DFT results

- N2TiZr2 (C2/m): r²SCAN lattice constant a 10.16 Å, lattice constant b 4.683 Å, lattice constant c 6.214 Å